Calculated properties

bare (110)-oriented molybdenum surface, surface Mo atom (bonded to H and 10 Mo; level with the adsorbate-free surface's top heavy atom; one of 3 alike) beside reacted HCl (split into Cl (on Mo) and H (on Mo)), adsorbate coverage of 0.89 per nm²; r²SCAN+rVV10 (remark: other products may be lower); Mo–H bond length 2.04 Å; length of the shortest molybdenum–molybdenum bond 2.64 Å; longest Mo–Mo bond length 3.15 Å